Calculated properties

gaseous ZnH(NHtBu), name: (tert-butylamido)hydridozinc / ωB97X-D3(BJ) / charge on the Zn atom from Hirshfeld population analysis (HPA): 0.41 e / charge from Hirshfeld population analysis on the lone H bound to the central Zn: -0.17 e / Hirshfeld charge on the tert-butylamido ligand: -0.25 e
gaseous ZnEt(OiPr), name: ethyl(isopropoxo)zinc / ωB97X-D3(BJ) / charge on the Zn atom from Hirshfeld population analysis (HPA): 0.53 e / charge on the ethyl moiety from Hirshfeld population analysis: -0.20 e / Hirshfeld charge q(OiPr): -0.33 e
gaseous ZnMe2(SMe2)⁻, doublet, in loosely held pieces, anion of: (dimethyl sulfide)dimethylzinc / ωB97X-D3(BJ) (remark: the ion is at best metastable) / charge on the Zn atom from Hirshfeld population analysis (HPA): 0.32 e / Hirshfeld spin on Zn: 0.03
gaseous Zn(NMe2)2⁻, doublet, anion of: bis(dimethylamido)zinc / ωB97X-D3(BJ) (remark: the ion is at best metastable) / charge on the Zn atom from Hirshfeld population analysis (HPA): 0.07 e / charge per NMe2 ligand (Hirshfeld): -0.54 e / Hirshfeld spin on Zn: 0.75 / Hirshfeld spin population of each N(CH₃)₂ group: 0.12